ZnGeS3 (R-3) by DFT-PBEsol => ΔHf -0.4 eV/atom
strontium zincate (Cmcm, no. 63) by DFT-PBEsol (remark: without LO-TO splitting) => maximum zone-center phonon frequency (no LO-TO splitting) 639 1/cm